First-principles data

According to rev-vdW-DF2, the reaction Ru(C2H5)Cp(CO)2* → Ru(C2H4)Cp(CO)2* + H* on Ru(0001) precovered with 10.1 O per nm² (1.59 nm² cell) has a C–H distance in the transition state, breaking bond of 1.59 Å, an absolute value of the transition-state imaginary frequency, frozen slab of 493 cm-1, a Bader charge on the adsorbate in the transition state (net) of 0.68 e and a change in forward activation energy on including zero-point energy of -0.11 eV.